PBE predicts that In4NPAs2 (R3m) (-1.5% uniaxial strain along [0001]) has a length of lattice vector a of 4.152 Å, a lattice parameter c of 40.28 Å, a ρ_calc of 5.418 g/cc, a ⟨d_NN⟩ of 2.463 Å, a minimum first-shell distance around N of 2.173 Å and a largest N–ligand distance in the first coordination shell of 2.449 Å.
LDA gives ordered Sc₀.₄In₀.₄Ga₀.₂N (R3m) (biaxial ε_∥ = +0.75%, (0001) plane) a length of lattice vector a of 3.201 Å, a lattice parameter c of 38.00 Å, a ρ_calc of 6.786 g/cc, a ⟨d_NN⟩ of 2.220 Å, a minimum first-shell distance around In of 2.289 Å and a largest In–ligand distance in the first coordination shell of 2.309 Å.
PBEsol predicts that ZrTaC2 (R-3m) (+2% uniaxial strain along [0001]) has a length of lattice vector a of 3.193 Å, a lattice parameter c of 16.11 Å, a ρ_calc of 10.37 g/cc, a ⟨d_NN⟩ of 2.259 Å, a minimum first-shell distance around Ta of 2.237 Å and a largest Ta–ligand distance in the first coordination shell of 2.237 Å.
PBE predicts that a nanosheet of Mo1 Te2 has a length of lattice vector a of 3.555 Å, a ⟨d_NN⟩ of 2.735 Å, a thickness d from the bottommost to the topmost atom of 3.616 Å, a minimum first-shell distance around Mo of 2.735 Å and a largest Mo–ligand distance in the first coordination shell of 2.735 Å.
LDA predicts that IrPtCu9Al (Imm2) (-4.5% biaxial strain in the (001) plane) has a length of lattice vector a of 3.498 Å, a b of 6.889 Å, a lattice parameter c of 11.46 Å, a ρ_calc of 11.86 g/cc, a ⟨d_NN⟩ of 2.443 Å and a minimum first-shell distance around Pt of 2.494 Å.
PBEsol predicts that N2 Sc1 Y1 (P4/mmm) has a length of lattice vector a of 3.315 Å, a lattice parameter c of 4.674 Å, a ρ_calc of 5.232 g/cc and a ⟨d_NN⟩ of 2.337 Å.
PBE predicts that Al3 Cu2 Ir1 (P4mm) (at 1.5 gigapascals) has a length of lattice vector a of 2.833 Å, a lattice parameter c of 10.69 Å, a ρ_calc of 7.748 g/cc, a ⟨d_NN⟩ of 2.586 Å and an average distance from the Ir site to its 12 nearest neighbors of 2.672 Å.
PBE predicts that ordered GaP₀.₅As₀.₅ (R3m) has a length of lattice vector a of 3.977 Å, a lattice parameter c of 38.97 Å, a ρ_calc of 4.579 g/cc and a ⟨d_NN⟩ of 2.416 Å.
PBE gives double perovskite MgPb₂TeO₆ (Fm3̄m) a length of lattice vector a of 8.073 Å, a ρ_calc of 8.361 g/cc and a ⟨d_NN⟩ of 2.142 Å. In the lab, it shows a = 7.99 Å (cubic).
PBE+D3(BJ) predicts that ordered HfSe₁.₅Te₀.₅ (P2₁/m) has a length of lattice vector a of 6.489 Å, a b of 3.758 Å, a lattice parameter c of 12.53 Å, a ρ_calc of 7.842 g/cc, a ⟨d_NN⟩ of 2.697 Å and a conventional unit cell angle β of 90.13 degrees.
r2SCAN predicts that Br3 Ca2 P1 Sn1 (P4/mmm) has a length of lattice vector a of 5.941 Å, a lattice parameter c of 5.868 Å, a ρ_calc of 3.765 g/cc and a ⟨d_NN⟩ of 2.939 Å.
PBE+D3(BJ) gives SbNbCl4I4 (Pmmm) a length of lattice vector a of 3.899 Å, a b of 8.347 Å, a lattice parameter c of 9.461 Å, a ρ_calc of 4.660 g/cc and a ⟨d_NN⟩ of 2.616 Å.
PBEsol gives Al8BC5 (R-3m) a length of lattice vector a of 3.366 Å, a lattice parameter c of 50.57 Å, a ρ_calc of 2.879 g/cc and a ⟨d_NN⟩ of 1.985 Å.
r2SCAN gives W2MoCrC4 (Pmm2) (Pmm2 order with 67% unlike pairs) a length of lattice vector a of 2.882 Å, a b of 5.562 Å, a lattice parameter c of 4.968 Å, a ρ_calc of 11.76 g/cc and a ⟨d_NN⟩ of 2.141 Å.
PBE+D3(BJ) predicts that S3 W1 (P4/nmm) has a length of lattice vector a of 6.310 Å, a lattice parameter c of 5.704 Å, a ρ_calc of 4.095 g/cc, a ⟨d_NN⟩ of 2.217 Å, a minimum first-shell distance around S of 2.124 Å and a largest S–ligand distance in the first coordination shell of 2.311 Å.
rev-vdW-DF2 gives Mg1 O3 Sn1 (R3m) (biaxial ε_∥ = -1%, (0001) plane) a length of lattice vector a of 3.235 Å, a lattice parameter c of 22.90 Å, a ρ_calc of 4.584 g/cc, a ⟨d_NN⟩ of 2.019 Å, a minimum first-shell distance around O of 1.868 Å and a largest O–ligand distance in the first coordination shell of 2.125 Å.